First-principles data

formula; symmetry; system; method; remark; result
a shorted capacitor of tetragonal (P4mm) BaTiO3 (001) between Pd(001) electrodes; -; 16 cation planes thick, ending in TiO2 below and BaO above, fcc Pd strained to fit the film, abrupt single-domain model, polarized toward the top interface, reached by spontaneous reversal from the opposite polarity, planes counted from the interface that the polarization points away from; r2SCAN+rVV10; not checked against measurements; "mean cation Bader charge in cation plane 7 2.28 e; mean cation Bader charge in cation plane 8 1.56 e; mean cation Bader charge in cation plane 9 2.29 e; mean cation Bader charge in cation plane 10 1.56 e; mean cation Bader charge in cation plane 11 2.29 e; mean cation Bader charge in cation plane 12 1.56 e"
perovskite SrTiO3 with 4 Ba for Sr in 8 formula units; -; one quasi-random cell, (001) film at +3% biaxial strain, space group Ama2; r2SCAN+rVV10; "not checked against measurements; for one orientation of the dopants"; largest displacement of O from its ideal site 0.11 Å
Rh2YSi2; I4/mmm, No. 139; -; PBEsol + Boltzmann transport; the same calculation in r2SCAN missed its lab check; "phonon-limited resistivity at 673 K (along a) 53.7 μΩ cm; phonon-limited resistivity at 673 K (along c) 25.3 μΩ cm; phonon-limited resistivity at 673 K (averaged over directions) 39.1 μΩ cm"
am-HfO2 with a surface OH concentration of 6.7 per nm²; -; "O atom (in CO2; bonded to C, and to Hf of the surface) of reacted CO2 (turned into CHO3 (with OH from the slab, on Hf)), areal coverage of 0.84 per square nanometer"; HSE06 ΔSCF on r2SCAN+rVV10 geometries; "not checked against measurements; one small patch, and a learned potential made the glass; other products may be lower"; core-level O 1s binding-energy shift (relative to O bonded to C in gaseous CO2) -5.16 eV
gaseous TiF4(NMe3); -; name: tetrafluoro(trimethylamine)titanium; ωB97M-V without VV10//ωB97X-D3(BJ); not checked against measurements; mean static electronic polarizability 12.1 Å³
gas-phase EI fragmentation pathway MnOBr + e⁻ → MnBr + O⁺ + 2e⁻; -; -; CCSD(T)//ωB97X-D3(BJ); not checked against measurements; thermochemical threshold energy at 0 K 17.44 eV
gas-phase reaction Al(CH3)3 + cyclo[NHSiH2NHSiH2] → Al(cyclo[NSiH2NHSiH2])(CH3)2 + CH4; -; "second reactant: a molecular model of a silazane ring of two Si; surface modeled: silicon nitride"; transition-state theory with Eckart tunneling on PW6B95-D3(BJ)//ωB97X-D3(BJ); "not checked against measurements; a structure keeps a stray imaginary mode"; "log10 of the rate constant in cm³ molecule⁻¹ s⁻¹ (100 °C, high-pressure limit) -15.7; log10 of the rate constant in cm³ molecule⁻¹ s⁻¹ (200 °C, high-pressure limit) -15.6; log10 of the rate constant in cm³ molecule⁻¹ s⁻¹ (300 °C, high-pressure limit) -15.4; log10 of the rate constant in cm³ molecule⁻¹ s⁻¹ (400 °C, high-pressure limit) -15.3"
paired Y_Hf and V_O at the 180° DW on (100) in o-HfO2 (Pca2_1); -; for a complex in the +1 charge state at (0, 0, 0) and (0.25, -0.25, -0.25) of the nonpolar parent cell, one per 51 Å² of wall, 3-fold oxygen site, tetragonal distortion unreversed, polar layers in registry; LDA on r2SCAN+rVV10 geometries; "not checked against measurements; uncorrected for its images' field, which can attract the wall"; size of its energy difference between the two domains 0.239 eV
reaction Ru(CH3NC(CH3)NCH2)(Me-amd)(CO)2* → Ru(Me-amd)(CO)2* + CH3NC(CH3)NCH2* on Ru(10-11); -; Me-amd: N,N'-dimethylacetamidinate; optB88-vdW//rev-vdW-DF2; "the same calculation in rev-vdW-DF2 missed its lab check; the top lies below the separated reactants or products"; activation barrier from the adsorbed reactant -0.04 eV
wurtzite Al0.67Sc0.33N with Zn on 8.33% of the cation sites and Si on 8.33% of the cation sites; -; stress-free, one quasi-random Al24Sc16Si4Zn4N48 cell; r2SCAN+rVV10; -; "effective coordination number of Zn 3.9; mean bond length of Zn 2.040 Å; effective coordination number of N 3.6; mean bond length of N 1.931 Å"
a C dangling bond (backed by three Si) near the interface of SiO2 on the polar faces of 4H-SiC; -; 0.8 Å into the 4H-SiC from interface 2, the C face, (000-1), of 4H-SiC against SiO2, total charge 0, reaction: C• + HF → C-F + H; r2SCAN + transition-state theory with a kT/h prefactor; "one path at one site in one model; not checked against measurements"; "log10 of the zero-point-corrected forward rate per second (at 125 °C) -16.0; log10 of the zero-point-corrected forward rate per second (at 400 °C) -3.9; log10 of the zero-point-corrected reverse rate per second (at 125 °C) 1.2; log10 of the zero-point-corrected reverse rate per second (at 400 °C) 6.2"
As diffusion along the Σ5 (310)[001] symmetric tilt grain boundary in fcc Cu; -; -; GGA-PBEsol; the same calculation in r2SCAN missed its lab check; "activation energy including any defect formation (along [001]) 0.86 eV; activation energy including any defect formation (along [1-30]) 1.21 eV; activation energy in the easiest direction minus the bulk's -0.91 eV; activation energy in the easiest direction minus the bulk's, plus the segregation energy -1.51 eV"
Pd2Si; P-62m, No. 189; hydrogen hopping between interstitial positions; r²SCAN; not checked against measurements; "migration barrier for diffusion in three dimensions (without zero-point energy) 0.44 eV; migration barrier for diffusion in three dimensions (with zero-point energy) 0.43 eV"
TaCl5 adsorbed on bare monoclinic ZrO2(-111); -; coverage 0.75 per nm², intact; r2SCAN+rVV10; -; "net Bader charge on the adsorbate -0.27 e; vacuum level shift on adsorption 0.81 eV"
interface between two C11b MoSi2(110) slabs with an interlayer of 11.3 C atoms per nm²; -; stacking from bottom to top, close-packed rows parallel; GGA-PBEsol; "the same calculation in r2SCAN missed its lab check; an idealized interface; the parted faces rebuild; a lower structure may exist"; work of separation (at the weakest cut) 3.19 J/m²
freestanding Hf0.5Zr0.5O2 membrane with (101) faces and 6 cation layers, derived from the polar oIII polymorph (Pca2_1); -; P ∥ c, alt. Hf/Zr planes, 1×2 cell, 1 O²⁻ per 74 Å² relocated from (−) face to (+) face; PBEsol on r2SCAN+rVV10 geometries; not checked against measurements; "surface energy (mean of both faces) 1.68 J/m²; energy relative to the bulk monoclinic (P21/c) phase 698.9 meV per cation; energy of the crystal that it was cut from relative to the bulk monoclinic (P21/c) phase 55.2 meV per cation; energy change from the bare film (per pair of charges put on the faces, negative if favorable) -1.060 eV; vacuum level at the polarization's positive face minus that at its negative face 0.53 eV"
clean tungsten (110) surface; -; "reaction Mo(NMe2)4 → Mo(NMe2)3* + NMe2* (Mo(NMe2)4 = tetrakis(dimethylamido)molybdenum) at a full inhibitor layer of butanethiol (bound by BuSH → C4H9* + S* + ½ H2; 2.7 per nm²), slab cell with a surface area of 1.48 nm²"; r2SCAN+rVV10; "not checked against measurements; an unconfirmed saddle; the inhibitors move aside, over an unknown barrier"; "transition-state energy (relative to the separated reactants) 0.82 eV; activation barrier (from the adsorbed state) 1.79 eV; shift of the transition-state energy by the inhibitor (inhibited less uninhibited surface, each at its best site) 5.63 eV"
bare Pt(111); -; "O atom (in C5MoO5; bonded to C; O-C 1.16 Å; one of 3 alike) of the adsorbed product of the step Mo(CO)6 → Mo(CO)5* + CO*, coverage 0.94 per nm²"; RPBE ΔSCF on r2SCAN+rVV10 geometries; "its lab check passed, but had no case like this; the program warned about the relaxation's electronic state; the product may have lower forms"; core-level O 1s binding energy (from the Fermi level, calibrated to one measured line) 530.98 eV
polar o-Hf0.5Zr0.5O2 with 9.38% of the cations replaced by Ce; -; unstressed, one Zr15Hf14Ce3O64 SQS, uniform polarization inversion, SA-type oxygen displacement across the cation planes, Pbcm structure on the path; r2SCAN+rVV10; "this method missed its lab check; real films switch at far lower fields"; "intrinsic coercive field from the path's steepest slope (forward) 14.7 MV/cm; intrinsic coercive field from the path's steepest slope (backward) 14.7 MV/cm"
reaction (Cp)* → CHCHCHCHCH* on N/Ti-terminated TiN(100); -; -; harmonic transition-state theory on RPBE//rev-vdW-DF2; -; "log10 of the forward rate constant in s⁻¹ (200 °C) -14.6; log10 of the forward rate constant in s⁻¹ (300 °C) -9.9; log10 of the forward rate constant in s⁻¹ (400 °C) -6.6; log10 of the backward rate constant in s⁻¹ (300 °C) 7.9"
ZnF2(110) facet; -; reaction ZnI* + F* → Zn vacancy + ZnFI(g) at a top Zn atom (originally bonded to 5 F), A = 1.65 nm² per surface cell; RPBE//r2SCAN+rVV10; not checked against measurements; desorption energy of the etch product 1.13 eV
In-Ga-Zn oxide (amorphous, 1:1:2 metal atomic ratio); -; "Zn atom (bonded to 4 O; 3.94 Å from the defect) at interstitial H (charge -1; as H on metal; nearest metals In at 1.8 Å, In at 1.9 Å, Zn at 2.2 Å, Zn at 2.9 Å and Zn at 3.2 Å)"; LAK on r2SCAN geometries; "such values missed their lab check; a learned potential made the glass; usually not the lowest form at this charge; includes a lasting rearrangement of the glass"; quadrupole coupling C_Q of ⁶⁷Zn 17.9 MHz
the gas-phase ion-pair formation e⁻ + Si(tBu)F3 → Si(tBu)F2⁺ + F⁻ + e⁻; -; -; PBE0-D3(BJ)//ωB97X-D3(BJ); not checked against measurements; thermochemical threshold energy at 0 K 10.86 eV
bare amorphous InGaZnO4; -; N atom (bonded to 3 Si, and to Zn of the surface) of intact adsorbed trisilylamine, coverage 0.86 per nm²; r2SCAN ΔSCF on r2SCAN+rVV10 geometries; "not checked against measurements; one small patch, and a learned potential made the glass; at best metastable, as a reacted form is lower"; "core-level N 1s binding-energy shift (relative to N bonded to 3 Si in gaseous SiH3(NSi2H6)) -0.30 eV; initial-state part of the N 1s shift (relative to N bonded to 3 Si in gaseous SiH3(NSi2H6)) 1.30 eV; final-state (screening) part of the N 1s shift (relative to N bonded to 3 Si in gaseous SiH3(NSi2H6)) -1.60 eV"